Simulation summary

Compound	Method	Nearest surface Hf distance from adsorbate C [Å]	Nearest surface Hf distance from adsorbate H [Å]	Longest carbon-carbon bond length in the adsorbate [Å]
surface-bound cyclo-CH2CH2CH2CH2CH2 on Si-terminated, (210)-oriented HfSi (unit cell with b < c < a)	rev-vdW-DF2	2.75	2.29	1.55